Within DFT-r2SCAN, hexagonal AlLa3S7Zn [P6_3] is found to have an a of 10.28 Å and a lattice parameter c of 6.114 Å.